Computed values

Task: estimate the G0W0@ωB97X-D3(BJ)//ωB97X-D3(BJ) result for gaseous SiMe2(SH) (name: dimethyl(sulfanyl)silicon) (remark: not checked against measurements).
Answer: binding energy of occupied level 1 (counted from the highest, with levels of like energy grouped) 7.7 eV, binding energy of occupied level 2 (counted from the highest, with levels of like energy grouped) 9.8 eV, binding energy of occupied level 3 (counted from the highest, with levels of like energy grouped) 10.2 eV, binding energy of occupied level 4 (counted from the highest, with levels of like energy grouped) 11.1 eV, binding energy of occupied level 5 (counted from the highest, with levels of like energy grouped) 11.5 eV and binding energy of occupied level 6 (counted from the highest, with levels of like energy grouped) 11.5 eV

Q: What does G0W0@ωB97X-D3(BJ)//ωB97X-D3(BJ) give for gaseous TiCl(NMe2) (name: chloro(dimethylamido)titanium) (remark: not checked against measurements)?
A: The binding energy of occupied level 1 (counted from the highest, with levels of like energy grouped) is 6.9 eV, the binding energy of occupied level 2 (counted from the highest, with levels of like energy grouped) is 7.8 eV, the binding energy of occupied level 3 (counted from the highest, with levels of like energy grouped) is 8.9 eV, the binding energy of occupied level 4 (counted from the highest, with levels of like energy grouped) is 10.9 eV, the binding energy of occupied level 5 (counted from the highest, with levels of like energy grouped) is 11.4 eV and the binding energy of occupied level 6 (counted from the highest, with levels of like energy grouped) is 11.9 eV.